First-principles data

Crystal & System & Theory & Remark & Result \\
\hline
InP(110) surface carrying 1.4 adsorbed fluorine atoms per nm², with no adsorbates beforehand & simulation cell with a 1.47 nm² cross-section parallel to the surface & r²SCAN+rVV10 & - & mean QTAIM (Bader) atomic charge in the starting surface, surface In subsequently bonded to 1 added F 0.87 e; mean QTAIM (Bader) atomic charge of surface In in the modified surface, 1 added F attached 1.24 e; pre-modification average In–P back-bond distance (bonds that remain unbroken) at surface In sites that bind 1 added F 2.512 Å; mean d(In–P) of intact back bonds, post-modification, surface In with 1 added F 2.573 Å \\
initially bare bixbyite Y2O3(111), after adsorbing 9.3 HF per nm² & 1.94 nm² cell & r²SCAN+rVV10 & a rebuilt layer, which a real surface needn't reach & mean QTAIM (Bader) atomic charge in the starting surface, surface O subsequently bonded to 1 added H -1.46 e; mean QTAIM (Bader) atomic charge of surface O in the modified surface, 1 added H attached -1.37 e; pre-modification average O–Y back-bond distance (bonds that remain unbroken) at surface O sites that bind 1 added H 2.227 Å; mean d(O–Y) of intact back bonds, post-modification, surface O with 1 added H 2.387 Å \\
amorphous HfO2 with 6.7 OH/nm² after adsorption of 1.7 HCl/nm² & simulation cell with a 1.20 nm² cross-section parallel to the surface & r²SCAN+rVV10 & one patch of a glass that a learned potential made & mean QTAIM (Bader) atomic charge in the starting surface, surface O subsequently bonded to 1 added H -1.27 e; mean QTAIM (Bader) atomic charge of surface O in the modified surface, 1 added H attached -1.25 e \\
a rearranged form of fluorinated wurtzite ZnO(10-10), with F, after adsorbing 3.0 HF per nm² & 1.34 nm² cell & r²SCAN+rVV10 & a rebuilt layer, which a real surface needn't reach & mean QTAIM (Bader) atomic charge in the starting surface, surface Zn subsequently bonded to 1 added F 1.33 e; mean QTAIM (Bader) atomic charge of surface Zn in the modified surface, 1 added F attached 1.40 e; bond distance before modification, averaged over the intact back bonds to the F and O neighbors of surface Zn that goes on to bind 1 added F 1.977 Å; modified-surface average length of uncleaved back bonds to fluorine and oxygen, for surface zinc bound to 1 of the introduced fluorine atoms 1.988 Å \\
anatase TiO2(101) with 7.8 HF per nm² adsorbed on the clean surface & simulation cell with a 1.16 nm² cross-section parallel to the surface & r²SCAN+rVV10 & a rebuilt layer, which a real surface needn't reach & mean QTAIM (Bader) atomic charge in the starting surface, surface O subsequently bonded to 1 added H -1.04 e; mean QTAIM (Bader) atomic charge of surface O in the modified surface, 1 added H attached -1.23 e; pre-modification average O–Ti back-bond distance (bonds that remain unbroken) at surface O sites that bind 1 added H 1.829 Å; mean d(O–Ti) of intact back bonds, post-modification, surface O with 1 added H 1.960 Å \\
a rearranged form of hydroxylated hexagonal La2O3(0001), with OH, after adsorbing 6.7 HCl per nm² & 1.20 nm² cell & r²SCAN+rVV10 & a rebuilt layer, which a real surface needn't reach & mean QTAIM (Bader) atomic charge in the starting surface, surface La subsequently bonded to 1 added Cl 2.13 e; mean QTAIM (Bader) atomic charge of surface La in the modified surface, 1 added Cl attached 2.12 e; pre-modification average La–O back-bond distance (bonds that remain unbroken) at surface La sites that bind 1 added Cl 2.497 Å; mean d(La–O) of intact back bonds, post-modification, surface La with 1 added Cl 2.456 Å \\
H adsorbed on clean Cu(111), coverage 18.2 nm⁻² & simulation cell with a 0.66 nm² cross-section parallel to the surface & r²SCAN+rVV10 & - & mean QTAIM (Bader) atomic charge in the starting surface, surface Cu subsequently bonded to 3 added H -0.03 e; mean QTAIM (Bader) atomic charge of surface Cu in the modified surface, 3 added H attached 0.28 e; average backbond length to Cu before the modification for surface Cu bound to 3 of the added H (intact backbonds only) 2.513 Å; mean d(Cu–Cu) of intact back bonds, post-modification, surface Cu with 3 added H 2.537 Å \\
α-quartz SiO2(0001) with a geminal silanol density of 9.7 nm⁻², after 0.7 nm⁻² of surface OH was swapped for Cl & simulation cell with a 1.44 nm² cross-section parallel to the surface & r²SCAN+rVV10 & - & mean QTAIM (Bader) atomic charge in the starting surface, surface Si subsequently bonded to 1 added Cl 3.35 e; mean QTAIM (Bader) atomic charge of surface Si in the modified surface, 1 added Cl attached 3.29 e; pre-modification average Si–O back-bond distance (bonds that remain unbroken) at surface Si sites that bind 1 added Cl 1.620 Å; mean d(Si–O) of intact back bonds, post-modification, surface Si with 1 added Cl 1.612 Å \\
hydroxyl-terminated bixbyite In2O3(111) (3.4 bridging OH nm⁻²) with an additional 2.3 HCl nm⁻² adsorbed & simulation cell with a 1.78 nm² cross-section parallel to the surface & r²SCAN+rVV10 & a rebuilt layer, which a real surface needn't reach & mean QTAIM (Bader) atomic charge in the starting surface, surface In subsequently bonded to 1 added Cl 1.94 e; mean QTAIM (Bader) atomic charge of surface In in the modified surface, 1 added Cl attached 1.93 e; pre-modification average In–O back-bond distance (bonds that remain unbroken) at surface In sites that bind 1 added Cl 2.186 Å; mean d(In–O) of intact back bonds, post-modification, surface In with 1 added Cl 2.189 Å \\
(0001) face of β-Si3N4, starting from 6.0 F nm⁻² and 6.0 NH nm⁻², following replacement of 4.0 N nm⁻² at a ratio of 3 F per N & simulation cell with a 1.50 nm² cross-section parallel to the surface & r²SCAN+rVV10 & a rebuilt layer, which a real surface needn't reach & mean QTAIM (Bader) atomic charge in the starting surface, surface Si subsequently bonded to 1 added F 3.24 e; mean QTAIM (Bader) atomic charge of surface Si in the modified surface, 1 added F attached 3.28 e; pre-modification average Si–N back-bond distance (bonds that remain unbroken) at surface Si sites that bind 1 added F 1.729 Å; mean d(Si–N) of intact back bonds, post-modification, surface Si with 1 added F 1.713 Å \\
initially bare cubic TaN(100) after substitution of 5.2 N per nm², each by 3 Cl & simulation cell with a 0.77 nm² cross-section parallel to the surface & r²SCAN+rVV10 & a rebuilt layer, which a real surface needn't reach; r2SCAN+rVV10's magnetism here may be an artefact; the slab may be too thin; the starting surface has a lower form & mean Bader charge on the unmodified surface, lifted Ta bonded to 1 added Cl 1.65 e; average Bader charge after modification on lifted surface Ta bonded to 1 added Cl 1.42 e; avg. Ta–N backbond length, pre-modification (only bonds left intact, raised surface Ta with 1 added Cl attached) 2.248 Å; ⟨d(Ta–N)⟩ after modification (unbroken back bonds, lifted surface Ta bound to 1 added Cl) 2.166 Å \\
a rearranged form of amorphous InGaZnO4 with OH, after adsorbing 6.9 HF per nm² & 1.16 nm² cell & r²SCAN+rVV10 & a rebuilt layer, which a real surface needn't reach; one patch of a glass that a learned potential made & mean QTAIM (Bader) atomic charge in the starting surface, surface Ga subsequently bonded to 1 added F 1.95 e; mean QTAIM (Bader) atomic charge of surface Ga in the modified surface, 1 added F attached 2.02 e; pre-modification average Ga–O back-bond distance (bonds that remain unbroken) at surface Ga sites that bind 1 added F 1.861 Å; mean d(Ga–O) of intact back bonds, post-modification, surface Ga with 1 added F 1.882 Å \\
Cl-saturated Si(111) (one Cl bonded to each top Si atom) after 5.2 Cl per nm² has been adsorbed & simulation cell with a 1.15 nm² cross-section parallel to the surface & r²SCAN+rVV10 & a rebuilt layer, which a real surface needn't reach & mean Bader charge on the unmodified surface, lifted Si bonded to 1 added Cl 0.71 e; average Bader charge after modification on lifted surface Si bonded to 1 added Cl 1.52 e \\
rearranged form of bare C54-TiSi2(001), after adsorbing 3.8 Cl per nm² & simulation cell with a 1.57 nm² cross-section parallel to the surface & r²SCAN+rVV10 & a rebuilt layer, which a real surface needn't reach & mean QTAIM (Bader) atomic charge in the starting surface, surface Ti subsequently bonded to 1 added Cl 1.25 e; mean QTAIM (Bader) atomic charge of surface Ti in the modified surface, 1 added Cl attached 1.43 e; average intact back-bond distance to Si and Ti prior to modification, for surface Ti subsequently coordinated by 1 added Cl 2.636 Å; ⟨d⟩ after modification (intact back bonds to Si and Ti, surface Ti with 1 added Cl) 2.759 Å \\
GaN(0001) with 75% of the surface Ga atoms terminated by OH and 25% by H2O, after adsorption of 7.6 HF/nm² & simulation cell with a 1.05 nm² cross-section parallel to the surface & r²SCAN+rVV10 & a rebuilt layer, which a real surface needn't reach; the polar slab has an unscreened field; the starting surface has a lower form & mean QTAIM (Bader) atomic charge in the starting surface, surface Ga subsequently bonded to 1 added F 1.74 e; mean QTAIM (Bader) atomic charge of surface Ga in the modified surface, 1 added F attached 1.81 e; pre-modification average Ga–N back-bond distance (bonds that remain unbroken) at surface Ga sites that bind 1 added F 1.948 Å; mean d(Ga–N) of intact back bonds, post-modification, surface Ga with 1 added F 1.946 Å \\
hydroxylated rutile SnO2(110), with 4.7 terminal OH and 4.7 bridging OH per nm², after adsorbing 4.7 HF per nm² & simulation cell with a 1.29 nm² cross-section parallel to the surface & r²SCAN+rVV10 & sensitive to the slab's thickness & mean QTAIM (Bader) atomic charge in the starting surface, surface O subsequently bonded to 1 added H -1.24 e; mean QTAIM (Bader) atomic charge of surface O in the modified surface, 1 added H attached -1.23 e \\